aqueous-phase rupture of the Si–O linkage by H2O, facilitated by H$_3$PO$_4$, in hafnium silicate modeled as the cluster Si(OH)$_3$-OHf(OH)$_3$, 3 extra explicit H2O, [etchant] = 1 M, associative pathway; PBE0-D3(BJ)/SMD//B3LYP-D4 (remark: this method missed its lab check; includes the metal's uptake of water; the metal may hold too few waters; forms with a further bridge, which can be much lower, were left out); free energy ΔG of the reaction intermediate referenced to infinitely separated reactants (adduct, 25 °C) 15.4 kJ mol⁻¹; Gibbs free energy of the product complex relative to the separated reactants at 25 °C -72.0 kJ mol⁻¹
the aqueous oxidation of the Si-Si bond of SiH(SiH3)F-SiH3 (a cluster model of silicon) by H2O2 with HF, 3 further explicit waters, etchant at 1 mol/L, its parts already together, multistep oxidation; ωB97M-V/C-PCM//B3LYP-D4 (remark: this method missed its lab check); free energy ΔG of the reaction intermediate referenced to infinitely separated reactants (adduct, 25 °C) 53.7 kJ mol⁻¹; ΔG(TS2) vs. separated reactants, 2 Si–O bonds forming, Si–Si breaking, O–O breaking, T = 25 °C 91.2 kJ mol⁻¹; Gibbs free energy of the product complex relative to the separated reactants at 25 °C -508.0 kJ mol⁻¹
aqueous cleavage of the Si-Br bond of Si(SiH3)3-Br (a cluster model of silicon after a halogen's etch) by HO2⁻ (keeping its O-O bond), 3 extra explicit H2O, [etchant] = 1 M, associative pathway; PBE0-D3(BJ)/SMD//B3LYP-D4 (remark: this method missed its lab check); free energy ΔG of the reaction intermediate referenced to infinitely separated reactants (adduct, 25 °C) -53.1 kJ mol⁻¹
Si–Si bond breaking by F⁻ attack on SiH$_2$(SiH$_3$)-SiH$_3$ in water (cluster model for Si), no additional explicit H2O molecules, 1 mol/L etchant, associative route; ωB97M-V/SMD//B3LYP-D4 (remark: this method missed its lab check; with so few waters the separated reactants lie too high, so the etchant seems too reactive); free energy ΔG of the reaction intermediate referenced to infinitely separated reactants (adduct, 25 °C) -26.7 kJ mol⁻¹; Gibbs free energy of the product complex relative to the separated reactants at 25 °C 13.7 kJ mol⁻¹